First-principles data

With rev-vdW-DF2, we obtain for solid W(C8H10)(CO)3 (C8H10 has SMILES Cc1cccc(C)c1) (hypothetical P21/m molecular crystal with 2 formula units in the primitive cell, packing taken from the Cr analog) (remark: this method missed its lab check on differences between like compounds) a change in zero-point energy on sublimation of -3.9 kJ/mol.
With B3LYP-D4/C-PCM, we obtain for the Sn–O bond-breaking reaction of the SnO2 model cluster Sn(OH)3-OSn(OH)3 with AcOH in water (plus 3 explicit H2O, etchant conc. 1 M, route beginning with attachment of the incoming group to the metal) (remark: this method missed its lab check; the metal has fewer neighbors than in many solids, so may react far more easily than its film; the metal may hold too few waters; ωB97M-V's barriers on metals are below measured ones; forms with a further bridge, which can be much lower, were left out) a Gibbs energy rise at 25 °C (between the two points that set ωB97M-V's barrier) of 62.9 kJ/mol.
With LAK on r²SCAN geometries, we obtain for an O atom (bonded to 4 In; 3.52 Å from the defect) at an O vacancy holding two H (charge +2; as one H on metal and a hydroxyl; the missing O was bonded to 4 In; nearest metals In at 2.1 Å, In at 2.2 Å, In at 2.3 Å, In at 2.3 Å and In at 3.4 Å) in amorphous In-Ga-Zn oxide (In:Ga:Zn = 10:1:1) (remark: such values missed their lab check; a learned potential made the glass) a quadrupole coupling C_Q of ¹⁷O of 1.98 MHz.
Calculations on the reaction TaO(NH2)2(g) + e⁻ → TaO(NH2)⁻(g) + NH2(g) with CCSD(T)//ωB97X-D3(BJ) (remark: not checked against measurements) yield a thermochemical threshold energy at 0 K of 3.49 eV.
With r²SCAN ΔSCF on r²SCAN+rVV10 geometries, we obtain for an N atom (in C4H12N2Si; bonded to 2 C and Si, and to Ru of the surface) of reacted SiH2(NMe2)2 (split into C4H13N2Si (on Ru) and H (on Ru)) on bare Ru(0001) (coverage 0.99 per nm²) (remark: not checked against measurements; other products may be lower) a core-level N 1s binding-energy shift (relative to N bonded to 2 C and Si in gaseous SiH2(NMe2)2, after adding the adsorbate-free surface's work function) of -0.08 eV, an initial-state part of the N 1s shift (relative to N bonded to 2 C and Si in gaseous SiH2(NMe2)2, after adding the adsorbate-free surface's work function) of 2.64 eV and a final-state (screening) part of the N 1s shift (relative to N bonded to 2 C and Si in gaseous SiH2(NMe2)2, after adding the adsorbate-free surface's work function) of -2.72 eV.
With r²SCAN+rVV10, we obtain for single Re atom on freestanding 1H-MoS2 monolayer with two adjacent S vacancies in the top S layer (at the top of the penetration barrier) a deformation energy of the sheet of 0.83 eV.
Calculations on a free-standing θ-Al2O3(001) slab (C2/m) with 6 cation layers (Miller indices referred to a 11.8 × 2.9 × 5.6 Å cell, 2×1 surface cell, 2 H2O adsorbed per 34 Å² cell on each surface) with r²SCAN+rVV10 (remark: not checked against measurements) yield an energy relative to the bulk α (corundum, R-3c) phase and free H2O at 0 K of 47.2 meV per cation and an energy of the crystal that it was cut from relative to the bulk α (corundum, R-3c) phase of 76.9 meV per cation.
With HSE, we obtain for Hf0.5Zr0.5O2 with the monoclinic P21/c structure and dual cation substitution by Sc (3.12%) and P (3.12%) (fully relaxed, single Hf15Zr15ScPO64 SQS) (remark: not checked against measurements) a shortest edge of the pseudocubic cell of 5.153 Å, a middle edge of the pseudocubic cell of 5.153 Å and a longest edge of the pseudocubic cell of 5.332 Å.
Calculations on HfO2 (polar orthorhombic Pca2₁) doped with Mn on 6.25% of the cation sublattice and charge-balanced by vacancies on 3.12% of O sites (mechanically free, single Hf30Mn2O62 SQS, monodomain, long axis as 1, polarization as 3, sign of P taken from the fluorite reference) with r²SCAN+rVV10 (remark: not checked against measurements) yield an elastic constant C11 of 373 GPa, an elastic constant C22 of 380 GPa, an elastic constant C33 of 388 GPa, an elastic constant C23 of 129 GPa, an elastic constant C13 of 116 GPa and an elastic constant C12 of 144 GPa.
Calculations on the gas-phase ligand exchange TiF4 + SiH2I2 → TiF3I + SiH2FI with CCSD(T)//ωB97X-D3(BJ) (remark: not checked against measurements; its basis overbinds saddles with such heavy atoms, so the barrier is probably too low) yield an activation enthalpy at 298 K (from separated reactants, singlet path) of 60.0 kJ/mol.
With r²SCAN on PBEsol geometries, we obtain for amorphous-phase Ir35Al65 (melted and then quenched) (remark: a learned potential made the glass) a rough share of the projected density of states at the Fermi level (on Ir) of 82 % and a rough share of the projected density of states at the Fermi level (on Al) of 18 %.
Calculations on aqueous [Ta(C2H4O2)(OH)3(H2O)] (distorted octahedral, singlet, ligand bound by 2 alcohol O; ligand, in any protonation state: ethylene glycol) with ωB97M-V/SMD//B3LYP-D4 with no outer waters yield an intrinsic atomic orbital charge on Ta of 1.96 e, an intrinsic atomic orbital charge on the ethylene glycol ligand of -0.90 e, a mean intrinsic atomic orbital charge per hydroxide ligand of -0.41 e, an intrinsic atomic orbital charge on the water ligand of 0.17 e and an intrinsic atomic orbital charge on the most positive H of 0.437 e.
With DD-PBE0, we obtain for H at an interstitial site in amorphous Ga-Zn oxide (Ga:Zn = 1:1 at. ratio) (structure 5, 162 atoms per cell) (remark: a learned potential made the glass; the activation energy is too high, to judge by measurements) a long-range migration barrier from the deepest site (charge +1) of 1.23 eV.
With ωB97M-V//ωB97X-D3(BJ), we obtain for the gas-phase ion-pair formation e⁻ + InMeCl2 → InMeCl⁺ + Cl⁻ + e⁻ (remark: not checked against measurements) a thermochemical threshold energy at 0 K of 7.30 eV.
Calculations on the gas-phase dissociative ionization e⁻ + FeF(CO)3 → Fe(CO)3⁺ + F + 2 e⁻ with ωB97M-V//ωB97X-D3(BJ) (remark: not checked against measurements; a ground state's spin is unsure) yield a thermochemical threshold energy at 0 K of 11.30 eV.
Calculations on substitutional Sc in carbon [Fd-3m] (defect charge -1, concentration 1e20 cm⁻³, carrier-phonon scattering not included) with PBEsol (partly with r²SCAN force constants) + T-matrix and Boltzmann transport (remark: the same calculation in r2SCAN missed its lab check on dopants that give free carriers; from a small supercell, whose images affect the defect strongly) yield a mean phonon-defect scattering rate from the force-constant change alone (4 THz) of 7.8 ns⁻¹, a mean phonon-defect scattering rate from the force-constant change alone (6 THz) of 360 ns⁻¹, a mean phonon-defect scattering rate from the force-constant change alone (8 THz) of 250 ns⁻¹, a mean phonon-defect scattering rate from the force-constant change alone (12 THz) of 92 ns⁻¹, a mean phonon-defect scattering rate from the force-constant change alone (16 THz) of 190 ns⁻¹ and a mean phonon-defect scattering rate from the force-constant change alone (24 THz) of 120 ns⁻¹.
With PBEsol on r²SCAN+rVV10 geometries, we obtain for a nonpolar o-phase (Pbcn) ZrO2 (111) film with 5 layers of metal ions and vacuum on both sides (indexed with a = 5.0 Å, b = 5.6 Å, c = 5.2 Å, slab cell relaxed in plane, per-area values normalized to the as-cut area, no adsorbates) (remark: not checked against measurements; the Pbcn crystal isn't quite a minimum; the film left that phase as it relaxed, and what it became depends on the search) an excess energy per surface area (mean of both faces, relative to the crystal) of 0.509 J/m², an energy relative to the bulk monoclinic (P21/c) phase of 312.7 meV per cation and a magnitude of the difference between its faces' vacuum levels of 0.00 eV.
Calculations on near-interfacial V_O defect containing 2 added F atoms, a-Al2O3 on a-InGaZn4O7 (1.0 angstroms inside the InGaZn4O7 (amorphous) from interface 1) with HSE (remark: one site in one model; a lower structure may be missing; not checked against measurements) yield a binding energy (positive if bound) relative to 2 separate atoms of interstitial F 7.0 Å into the amorphous InGaZn4O7 (Fermi level at the VBM of amorphous InGaZn4O7) of -4.36 eV, a binding energy (positive if bound) relative to 2 separate atoms of interstitial F 7.0 Å into the amorphous InGaZn4O7 (Fermi level at mid-gap of amorphous InGaZn4O7) of 0.59 eV and a binding energy (positive if bound) relative to 2 separate atoms of interstitial F 7.0 Å into the amorphous InGaZn4O7 (Fermi level at the CBM of amorphous InGaZn4O7) of 0.76 eV.
Calculations on a Zn atom (neighbours O at 1.87, 1.91 and 2.07 Å; nearest metal Ga at 2.79 Å; 1.74 Å from the defect) at an O vacancy (charge +1; the missing O was bonded to 1 In, 1 Ga and 1 Zn; nearest metals Zn at 1.7 Å, Ga at 1.9 Å, In at 2.7 Å, Zn at 3.3 Å and Zn at 3.3 Å) in amorphous In-Ga-Zn oxide (In:Ga:Zn = 5:1:6) with r²SCAN (remark: not checked against measurements; a learned potential made the glass; it may ionize in a larger cell; the isotropic part lacks core polarization; this form is never the stable one in HSE06) yield an isotropic ⁶⁷Zn hyperfine coupling of 122 MHz, a principal ⁶⁷Zn hyperfine value (smallest in size) of 111 MHz, a principal ⁶⁷Zn hyperfine value (middle in size) of 116 MHz and a principal ⁶⁷Zn hyperfine value (largest in size) of 139 MHz.
Calculations on the reaction SiH4* → SiH3* + H* on Si-terminated C54-TiSi2(111) precovered with 8.8 Br per nm² (1.36 nm² cell) with harmonic transition-state theory on r²SCAN+rVV10//rev-vdW-DF2 (remark: the same calculation in rev-vdW-DF2 missed its lab check on clean surfaces' barriers; the surface itself rearranges; an adsorbed state may be short-lived; the layer has a lower arrangement that the search missed; the barrier may be too high, as the path starts above the reactants' lowest state; counts from the reactant's rearranged layer; the top may be too high, as its layer is in a higher form than the reactant's; the search may have missed a lower arrangement of the layer; may include a further rebuilding of the surface; the layer is metastable) yield a log10 of the backward rate constant in s⁻¹ (300 °C, per site at unit coverages) of 7.1.
Calculations on the gas-phase dissociative ionization e⁻ + Rh(CO)(N2) → Rh(CO) + N2⁺ + 2 e⁻ with B2GP-PLYP-D3(BJ)//ωB97X-D3(BJ) (remark: not checked against measurements) yield a thermochemical threshold energy at 0 K of 16.47 eV.
With r²SCAN with semicore states, we obtain for a Zn atom (bonded to 5 O at 2.01 to 2.11 Å) in amorphous InGaZnO_x (In/Ga/Zn molar ratio 5/1/3) (sample 3, generated by quenching, no defect introduced) (remark: such values missed their lab check; a learned potential made the glass) a quadrupole coupling C_Q of ⁶⁷Zn of 21.5 MHz.
Calculations on the band of the bend of OH bonded to Hf (mixed with the torsion of OH bonded to Hf; 2 modes per cell) at the reacting site before the step Mo(CO)6 → Mo(CO)5* + CO on HfO2(-111) (monoclinic, hydroxylated, terminal OH 2.3/nm², bridging OH 2.3/nm²) (simulation cell of 1.3 nm²) with GGA-PBEsol (remark: not checked against measurements; less sure, as it couples to atoms that were held; rough, from few k-points) yield an infrared intensity (per cell, summed over both in-plane directions) of 190 km/mol.
With HSE06-D3(BJ)//r²SCAN+rVV10, we obtain for the reaction Ga(OH)3* → Ga vacancy + Ga(OH)3(g) at a top Ga atom (originally bonded to 3 F and 2 O) on F-terminated β-Ga2O3(010) (11.6 F/nm²) (cell area 1.37 nm²) (remark: not checked against measurements; a state may be metastable; the surface is metastable, as it has a lower form) a desorption energy of the etch product of 5.10 eV.